r²SCAN, for the best-conducting or the mean polarisation gives Ba5Ac2Nb16O40 (space group Pm, No. 6) (wavelength: 555, thickness: 200) a lowest plasmon energy (best-conducting or mean polarization) of 1.35 eV.
r²SCAN+rVV10, for the best-conducting or the mean polarisation gives Ca2AuN (space group Cmcm) a lowest plasmon energy (best-conducting or mean polarization) of 1.01 eV.
r²SCAN+rVV10, for the best-conducting or the mean polarisation predicts that ScTi2PtN (space group I4/mcm) has a lowest plasmon energy (best-conducting or mean polarization) of 13.26 eV.
r²SCAN, for the best-conducting or the mean polarisation predicts that K2Cu3S3 (space group P63/mcm) has a lowest plasmon energy (best-conducting or mean polarization) of 1.82 eV.
r²SCAN+rVV10, for the best-conducting or the mean polarisation gives In4Te5 (space group P-3m1, No. 164) a lowest plasmon energy (best-conducting or mean polarization) of 14.56 eV.
PBEsol, for the best-conducting or the mean polarisation gives Y2MgTe2 (space group P4/nmm, No. 129) (wavelength: 633, thickness: 10) a lowest plasmon energy (best-conducting or mean polarization) of 15.38 eV.
r²SCAN, for the best-conducting or the mean polarisation predicts that Sc3ZnC (space group Pm-3m, No. 221) (wavelength: 633, thickness: 10) has a lowest plasmon energy (best-conducting or mean polarization) of 14.17 eV.
r²SCAN, for the best-conducting or the mean polarisation gives ScNiP (space group P-6m2) a lowest plasmon energy (best-conducting or mean polarization) of 18.43 eV.
r²SCAN, for the best-conducting or the mean polarisation predicts that Li2CuAl3 (space group P6_3/mmc, No. 194) has a lowest plasmon energy (best-conducting or mean polarization) of 13.96 eV.
r²SCAN, for the best-conducting or the mean polarisation gives CaScPd2 (space group P4/mmm) (remark: above a zero of ε1 at 3.15 eV that is too damped to count) a lowest plasmon energy (best-conducting or mean polarization) of 10.27 eV.
r²SCAN+rVV10, for the best-conducting or the mean polarisation predicts that 321 phase Nb3CAs2 (wavelength: 633, thickness: 10) (remark: above a zero of ε1 at 0.54 eV that is too damped to count) has a lowest plasmon energy (best-conducting or mean polarization) of 21.42 eV.
r²SCAN, for the best-conducting or the mean polarisation predicts that Na4AuPb (space group Fmmm, No. 69) has a lowest plasmon energy (best-conducting or mean polarization) of 7.69 eV.
r²SCAN, for the best-conducting or the mean polarisation gives Sr2Bi2ICl (space group P4/nmm, No. 129) a lowest plasmon energy (best-conducting or mean polarization) of 2.76 eV.
PBEsol, for the best-conducting or the mean polarisation predicts that nickel ditelluride (space group Pa-3, No. 205) (wavelength: 250, thickness: 10) (remark: above a zero of ε1 at 1.45 eV that is too damped to count) has a lowest plasmon energy (best-conducting or mean polarization) of 19.59 eV.
r²SCAN, for the best-conducting or the mean polarisation gives MgPdAs (space group I4/mmm, No. 139) (remark: above a zero of ε1 at 0.67 eV that is too damped to count) a lowest plasmon energy (best-conducting or mean polarization) of 15.64 eV.
r²SCAN, for the best-conducting or the mean polarisation gives MgGe2 (space group Cmcm, No. 63) a lowest plasmon energy (best-conducting or mean polarization) of 15.80 eV.
PBEsol, for the best-conducting or the mean polarisation gives Li2CaMg2Cd5 (space group P4/mmm, No. 123) (wavelength: 300, thickness: 10) a lowest plasmon energy (best-conducting or mean polarization) of 8.46 eV.
r²SCAN, for the best-conducting or the mean polarisation predicts that PdSn2 (space group Cmce, No. 64) has a lowest plasmon energy (best-conducting or mean polarization) of 13.61 eV.
r²SCAN+rVV10, for the best-conducting or the mean polarisation gives CaY2Te7 (space group Cmmm, No. 65) a lowest plasmon energy (best-conducting or mean polarization) of 2.26 eV.
r²SCAN, for the best-conducting or the mean polarisation predicts that BaAu3Ga (space group P4/nmm, No. 129) (remark: above a zero of ε1 at 1.82 eV that is too damped to count) has a lowest plasmon energy (best-conducting or mean polarization) of 10.33 eV.
PBEsol, for the best-conducting or the mean polarisation gives Mg2Cd (space group I4/mmm) (wavelength: 633, thickness: 10) a lowest plasmon energy (best-conducting or mean polarization) of 8.97 eV.
r²SCAN, for the best-conducting or the mean polarisation gives SrCu2Si (space group P6_3/mmc, No. 194) a lowest plasmon energy (best-conducting or mean polarization) of 12.30 eV.
r²SCAN+rVV10, for the best-conducting or the mean polarisation gives CuTiS2 (space group R3m, No. 160) (remark: above a zero of ε1 at 1.21 eV that is too damped to count) a lowest plasmon energy (best-conducting or mean polarization) of 20.37 eV.
r²SCAN, for the best-conducting or the mean polarisation predicts that ZrVP (space group Pnma) (remark: above a zero of ε1 at 0.87 eV that is too damped to count) has a lowest plasmon energy (best-conducting or mean polarization) of 20.14 eV.
r²SCAN+rVV10, for the best-conducting or the mean polarisation gives BaPd2Sb2 (space group I4/mmm, No. 139) a lowest plasmon energy (best-conducting or mean polarization) of 11.50 eV.
r²SCAN, for the best-conducting or the mean polarisation gives In2Sn2Te5 (space group P-3m1, No. 164) a lowest plasmon energy (best-conducting or mean polarization) of 14.61 eV.
r²SCAN+rVV10, for the best-conducting or the mean polarisation predicts that Y4PtTe3 (space group Pm-3m, No. 221) has a lowest plasmon energy (best-conducting or mean polarization) of 15.67 eV.
r²SCAN, for the best-conducting or the mean polarisation gives Y3Si2C2 (space group Cmmm, No. 65) a lowest plasmon energy (best-conducting or mean polarization) of 14.11 eV.
r²SCAN, for the best-conducting or the mean polarisation gives LiMgIn4 (space group P4/mmm) a lowest plasmon energy (best-conducting or mean polarization) of 11.50 eV.
r²SCAN, for the best-conducting or the mean polarisation gives LuPd2Si2 (space group I4/mmm) a lowest plasmon energy (best-conducting or mean polarization) of 16.61 eV.
r²SCAN, for the best-conducting or the mean polarisation predicts that LiPdIn2 (space group Fm-3m) (remark: above a zero of ε1 at 1.78 eV that is too damped to count) has a lowest plasmon energy (best-conducting or mean polarization) of 12.00 eV.
r²SCAN, for the best-conducting or the mean polarisation gives Li2Au (space group Fm-3m) a lowest plasmon energy (best-conducting or mean polarization) of 2.90 eV.